orthorhombic Zr-Ru-Cu compound Zr6Ru5Cu (Immm, No. 71) by DFT-r2SCAN → states at the Fermi level 0.38 per eV per atom
monoclinic Cs3Sr2UO6 (cesium strontium uranium oxide) (C2/m, No. 12) by r2SCAN+U → nearest neighbours (U–O) 2.19 Å, nearest neighbours (Sr–O) 2.57 Å, nearest neighbours (Cs–O) 3.01 Å
cubic Li-Pd-Ga compound Li2PdGa (F-43m, No. 216) by DFT-r2SCAN → nearest neighbours (Li–Ga) 2.62 Å, nearest neighbours (Li–Pd) 2.62 Å
monoclinic Na4HoNp3N8 (sodium holmium neptunium nitride) (C2/m, No. 12) by DFT-r2SCAN → net spin moment without 4f moments (with spin-orbit coupling) 1.80 μB per formula unit
orthorhombic YbRhGe (ytterbium rhodium germanide) (Pnma, No. 62) by DFT-r2SCAN → reflectance (450 nm) 42 %, reflectance (550 nm) 44 %, reflectance (633 nm) 51 %, reflectance (650 nm) 51 %
tetragonal Na2PbCdTe4 (sodium lead cadmium telluride) (I-4, No. 82) by r2SCAN+rVV10 → mean Bader charge (Na) 0.84 e, mean Bader charge (Pb) 0.66 e, mean Bader charge (Cd) 0.59 e, mean Bader charge (Te) -0.73 e
tetragonal AgCuPtF6 (silver copper platinum fluoride) (P42nm, No. 102) by DFT-r2SCAN → distance to the next valence band 0.00 eV
triclinic DyMoO4Br (P-1, No. 2) by DFT-HSE06 (remark: 4f levels left out) → theoretical least direct gap 3.23 eV
Ag2InAsS4 (P1) by DFT-r2SCAN → bulk over shear modulus 2.61, longitudinal sound speed 3.32 km/s, transverse sound speed 1.67 km/s, mean sound speed 1.87 km/s, Debye temperature 202 K, minimum lattice thermal conductivity 0.49 W/(m K)
orthorhombic CsEuMgSe3 (cesium europium magnesium selenide) (Cmcm, No. 63) by r2SCAN+rVV10 → mean Bader charge (Cs) 0.81 e, mean Bader charge (Eu) 1.67 e, mean Bader charge (Mg) 1.63 e, mean Bader charge (Se) -1.37 e
UNpCl6 (R-3) by r2SCAN+U → net moment 0.88 μB/atom
CaCo2Si4O12 (C2) by r2SCAN+U → nearest neighbours (Si–O) 1.59 Å, nearest neighbours (Co–O) 1.89 Å, nearest neighbours (Ca–O) 2.36 Å
monoclinic Na5InSe4 (sodium indium selenide) (P21/m, No. 11) by r2SCAN+rVV10 → mean Bader basin volume (Na) 10.2 Å³, mean Bader basin volume (In) 21.2 Å³, mean Bader basin volume (Se) 46.0 Å³
monoclinic Pt-Zn-Al compound Pt8Zn2Al (C2/m, No. 12) by DFT-r2SCAN → unscreened plasma energy of free electrons 3.50 eV, least unscreened plasma energy over polarisations 3.31 eV, plasmonic quality −ε1/ε2 at 633 nm 0.31, sunlight absorbed by an opaque piece 34 %, daylight through a 10 nm film 18 %, width of hyperbolic range 0.00 eV
rhombohedral Mg-Ag-Au-Al compound MgAgAu4Al2 (R-3m, No. 166) by DFT-r2SCAN → plasma frequency 8.06 eV, rms Fermi velocity 13.0 ×10⁵ m/s, resistivity times mean free path 10.1 ×10⁻¹⁶ Ω m², lowest plasma frequency 7.82 eV, highest plasma frequency 8.17 eV, resistivity times mean free path along best axis 9.79 ×10⁻¹⁶ Ω m²
rhombohedral Y-Sc compound Y2Sc3 (R-3m, No. 166) by DFT-r2SCAN → volume 28.6 Å³/atom